Q: What does PBEsol ΔSCF on r2SCAN+rVV10 geometries give for a C atom (bonded to 3 H and Si; one of 3 alike) of intact adsorbed SiMe3Cl on clean Ta(110) (areal coverage of 0.81 per square nanometer) (remark: not checked against measurements; at best metastable, as a reacted form is lower; the hole is probably overscreened in this small cell; a charge-transfer final state, so the main line may lie higher)?
A: The BE(C 1s) + Φ(adsorbate-free surface) − BE(C 1s, C bonded to 3 H and Si in SiMe3Cl gas) is -0.26 eV.

Q: What does r2SCAN meta-GGA give for an extra Y atom in porous organosilicate glass (SiCOH) with two methyl groups to three Si (mean over the most stable site of each cell) (remark: not checked against measurements; the glass is a bond-switching model)?
A: The double donor level (1+/2+) above Ev is 1.08 eV and the donor level (0/1+) above Ev is 4.85 eV.

Q: What does DFT-LDA give for Be/Ti co-doped rocksalt GaN with 12.5% Be and 12.5% Ti on the cation sites (0 GPa, Ga36Be6Ti6N48 quasirandom supercell, single configuration) (remark: not checked against measurements)?
A: The a-axis length is 4.177 Å.

Task: estimate the r2SCAN+rVV10 with HSE06 band edges result for substitutional Ir on the Al site in ordered In0.75Al0.25As [P-43m, #215] (atomically ordered alloy) (remark: spin-orbit coupling matters here, and is left out; less sure for a partly filled d or f shell; a charge may not be stable).
Answer: acceptor level (1−/0) above Ev 0.95 eV and acceptor level (1−/0) below Ec 0.09 eV

Task: estimate the rev-vdW-DF2 result for the elementary step Al(CH3)ClI* → AlClI* + CH3* over Al/Cu-terminated η2-CuAl(001) with lattice axes ordered b < c < a (remark: this method missed its lab check; no saddle was found on the path).
Answer: top of the proposed energy profile, referenced to the adsorbed reactant 0.56 eV and maximum energy along the proposed reaction path, relative to the gas-phase reactant -1.58 eV

Task: estimate the r2SCAN on HSE06 geometries result for substitutional Co on the Al site in wurtzite AlN [P6_3mc, #186] (charge 0, spin 2, about Cs symmetry, nucleus: Al with 4 N at 1.89 to 1.90 Å, 3.11 Å from the atom with the most spin, mean of 2 alike).
Answer: atomic spin population (Voronoi partitioning) 0.013 electrons

Q: What does RPBE//r2SCAN+rVV10 give for the reaction SiHCl(g) + H* → SiH2Cl* (insertion in a surface bond) at a surface Si atom on H-covered 3C-SiC(001)(2×1) (lateral cell area of 1.52 nm²) (remark: not checked against measurements)?
A: The E_ads before reaction (negative = bound) is -0.16 eV and the E_rxn (product vs. separated reactants) is -1.50 eV.

Q: What does r2SCAN with semicore states give for a Ga atom (bonded to 4 O at 1.79 to 1.89 Å) (the lower in coupling of 2 such) in amorphous ternary oxide containing gallium and zinc in a mole ratio of 5 to 1 (defect-free quenched configuration #8) (remark: such values missed their lab check; a learned potential made the glass; the sign means little, as η is near 1)?
A: The ⁷¹Ga quadrupolar coupling constant C_Q is -21.3 MHz.

Q: What does r2SCAN on r2SCAN+rVV10 geometries give for a surface F atom (bonded to Si, and to Al of the adsorbate; 0.1 Å above the adsorbate-free surface's top heavy atom) beside reacted AlEt3 (split into C4H10AlF (with F from the slab, on F) and C2H5 (on Si)) on β-Si3N4 (0001) surface holding 6.0 F atoms and 6.0 NH species per nm² (areal coverage of 0.67 per square nanometer) (remark: other products may be lower)?
A: The ground-state QTAIM charge of F is -0.90 e and the Bader charge on F in the core-hole state, including the charge of the hole is -0.10 e.

Task: estimate the HSE06 ΔSCF on r2SCAN geometries result for an In atom (neighbours O at 2.09, 2.14, 2.14, 2.19, 2.30 and 2.49 Å; nearest metal Ga at 3.25 Å; 2.03 Å from the defect) at an O vacancy (charge +2; the missing O was bonded to 2 In and 1 Ga; nearest metals In at 2.0 Å, In at 2.1 Å, Ga at 2.4 Å, In at 2.9 Å and Ga at 3.4 Å) in amorphous ternary oxide containing indium and gallium in a mole ratio of 2 to 1 (remark: not checked against measurements; a learned potential made the glass; includes a lasting rearrangement of the glass; without the cell's charged background, about 0.2 eV higher per unit of positive charge).
Answer: ΔBE(In 3d) relative to the In mean in the defect-free film 0.07 eV

Q: What does HSE06 hybrid DFT give for interstitial O near the interface of amorphous HfO2 on amorphous InGa3Zn2O8 (0.7 Å into the amorphous HfO2 from interface 1, bonded to 2 O at charge +2, bonded to 2 Hf + 2 Zn at charge -2) (remark: one site in one model; this method missed its lab check)?
A: The 17O isotropic hyperfine interaction at the main spin-bearing atom, charge state -1 is -66.4 MHz.

Q: What does PBEsol on r2SCAN geometries give for vacancy-mediated migration of Bi in ZrSi2 [Cmcm, #63] (replacing Si, paired with a vacancy on the Si sublattice, axis lengths c < a < b, element-rich limits from the pure elements or spontaneous vacancy formation, ignoring other compounds) (remark: the same calculation in r2SCAN missed its lab check; diffusion in real samples may be far faster)?
A: The activation energy of diffusion with equilibrium vacancies, Zr-rich is 0.60 eV and the activation energy of diffusion with equilibrium vacancies, Si-rich is 1.74 eV.